DFT results

Compound & Symmetry & System & Method & Result \\
\hline
ThMg$_{16}$Al$_{12}$ & I-43m, no. 217 & - & DFT-r2SCAN & atomic volume 20.1 Å³ per atom \\
InSbSe & P-3m1, no. 164 & - & DFT-HSE06 & calculated direct band gap 0.43 eV \\
C6O3N6 & P63/m & - & an optimally tuned hybrid (PBE-based) & calculated E$_g$^dir − E$_g$ (optimally tuned hybrid) 0.01 eV; tuned SR EXX fraction 34.4 %; spread of the WF selected for tuning 4.09 Å² \\
β-aluminum telluride & P2$_1$/c, no. 14 & - & an optimally tuned hybrid (PBE-based, with a spin-orbit correction) & calculated E$_g$^dir − E$_g$ (optimally tuned hybrid) 0.12 eV \\
HfZrTc$_2$ & Fm-3m, no. 225 & (311) surface & DFT-r2SCAN & surface energy 2.42 J m⁻² \\
Ni$_5$O$_4$(AsO$_4$)$_2$ & C2/m, no. 12 & - & DFT-r2SCAN & ΔE$_f$ -1.15 eV atom⁻¹ \\
Cu$_2$CdO$_4$ & I4$_1$/a, no. 88 & - & r2SCANh & ΔE$_f$ -0.82 eV atom⁻¹ \\
Dy$_2$HfO$_5$ & P-1, no. 2 & - & DFT-r2SCAN & mass per unit volume 9.01 g/cm³; ΔE vs. competing phases 14 meV/atom \\
beta-AgVO3 & Cm & start: HSE06 & G₀W₀@HSE06 & minimum direct energy gap E$_g$ from HSE06-based G₀W₀ 3.05 eV; minimum direct gap minus fundamental gap (G0W0 on HSE06) 0.02 eV \\
CaSn4Te5 & I4/mmm & (110) surface & r2SCAN+rVV10 & surface energy 0.33 J m⁻² \\
ZrTaSi & Pnma, no. 62 & - & DFT-r2SCAN & bulk modulus B$_0$ 171 GPa \\
Rh$_3$Te$_2$ & Cmcm, no. 63 & (130) surface & DFT-r2SCAN & workfunction 4.67 eV \\
HfRh$_3$B & Pm-3m, no. 221 & (310) surface & r2SCAN+rVV10 & workfunction 4.57 eV \\
orthorhombic perovskite strontium zirconate & Pnma, no. 62 & (001) surface & the study of adsorption in HSE06+D4 (starting from r2SCAN's structures) & H adsorption energy (HSE06+D4) 0.82 eV \\
Zr4InN2 & Cmcm & interstitial S & DFT-r2SCAN & effective volume of one added sulfur atom 19.6 Å³; S-induced change in net cell magnetic moment (one atom added) 0.00 Bohr magnetons \\
Fe$_2$Pt$_3$Al & C2/m, no. 12 & - & DFT-r2SCAN & maximum local moment m$_{max}$ 3.23 Bohr magnetons; saturation magnetic polarisation J$_s$ 0.96 T; magnitude of the spin polarization at the Fermi level 38 %; energy gain of the FM state over the most stable alternative spin configuration 39 meV per magnetic atom \\
YAl3N4 & Cm & - & r2SCAN+rVV10 & ΔE$_f$ -1.49 eV atom⁻¹ \\
orthorhombic LuAP & - & - & G₀W₀@r2SCAN & calculated G₀W₀ gap 8.85 eV \\
Ga$_2$SeS$_2$ & I4$_1$md, no. 109 & - & r2SCAN+rVV10 & mass per unit volume 3.86 g/cm³; ΔE vs. competing phases 9 meV/atom; crystal binding energy relative to isolated atoms 3.75 eV atom⁻¹ \\
Nd$_5$AsS$_4$ & I4/m, no. 87 & - & DFT-r2SCAN & bulk modulus B$_0$ 88 GPa \\
LiBa4Mo2N7 & P2/c & - & DFT-HSE06 & calculated E$_{gap}$ 2.84 eV \\
Pb$_3$SiO$_8$ & P3$_2$21, no. 154 & - & DFT-r2SCAN & ΔE$_f$ -1.26 eV atom⁻¹ \\
Ta$_4$AlC$_3$ MAX phase & - & (10-12) surface & DFT-PBEsol & workfunction 3.89 eV \\
Sc2HfN3 & Immm & (105) surface & DFT-r2SCAN & surface energy 1.86 J m⁻² \\
InS & Pnnm & Mg on In's site & the study of a defect (r2SCAN, along one configuration coordinate) & full width at half-maximum (FWHM) of the defect-related PL band at 300 K 0.44 eV; total Huang-Rhys (HR) factor of the defect centre 23.4 \\
Ba$_3$PdCd$_3$ & C2/m, no. 12 & (100) surface & DFT-r2SCAN & surface energy 0.51 J m⁻² \\
Nb$_2$PdTe$_6$ & C2/m, no. 12 & - & r2SCAN+rVV10 & mass per unit volume 7.36 g/cm³; ΔE vs. competing phases 31 meV/atom; crystal binding energy relative to isolated atoms 4.12 eV atom⁻¹; N(E$_F$) 0.40 per eV per atom \\
Na$_2$Zn$_3$F$_8$ & C2/m, no. 12 & (100) surface & DFT-r2SCAN & VBM depth below vacuum 6.35 eV \\
AlGe & P-1 & - & r2SCAN, harmonic & min ω$_{opt}$(Γ) (r2SCAN, < 0 if imaginary) 65 cm-1; max. phonon frequency at q = 0 (r2SCAN, without NAC) 382 cm-1; DFT (r2SCAN) frequency of the lowest-lying period-doubling lattice mode (imaginary taken as negative) 40 cm-1; largest-magnitude imaginary frequency in the r2SCAN phonon spectrum (shown as negative, 0 if none) 0 cm-1; phonon cutoff frequency from r2SCAN 382 cm-1; first moment of the normalized r2SCAN phonon density of states 203 cm-1 \\
Sc$_2$Zr$_5$O$_{13}$ & R3, no. 146 & - & DFT-HSE06 & calculated E$_{gap}$ 5.57 eV \\
Rh$_2$GaAl & Fm-3m, no. 225 & - & DFT-r2SCAN & ΔE$_f$ -0.94 eV atom⁻¹ \\
Y$_3$SiN$_2$ & Pmmn, no. 59 & (101) surface & r2SCAN+rVV10 & surface energy 1.53 J m⁻² \\